DFT results

We ran ωB97M(2) with measured sublimation enthalpies on the reaction Ru(C6H6)(chd)(g) + 12 O2(g) → Ru(s) + 12 CO2(g) + 7 H2(g) (chd: 1,3-cyclohexadiene) (remark: the same calculation in ωB97M-V missed its lab check) and found that its heat of reaction at 298 K (ΔH) is -50.28 eV.
We ran ωB97M-V with measured sublimation enthalpies on the molybdenum film growth reaction MoO2Br2(g) + 3 CH3CH2OH(g) → Mo(s) + 3 CH3CHO(g) + 2 HBr(g) + 2 H2O(g) (remark: this method missed its lab check) and found that its heat of reaction at 298 K (ΔH) is 1.13 eV.
When the reaction Rh(CH2CHCH2)(CO)2(g) + 3 (CH3)2NNH2(g) → Rh(s) + 3 CH3NCH2(g) + 3 HCN(g) + 2 CO(g) + 11/2 H2(g) is calculated with ωB97M-V with measured sublimation enthalpies (remark: this method missed its lab check), the heat of reaction at 298 K (ΔH) is 4.01 eV.
When the reaction Ir(cod)Cp(g) + 35/2 H2(g) → Ir(s) + 13 CH4(g) (cod: 1,5-cyclooctadiene) is calculated with ωB97M(2) with measured sublimation enthalpies (remark: the same calculation in ωB97M-V missed its lab check), the heat of reaction at 298 K (ΔH) is -12.07 eV.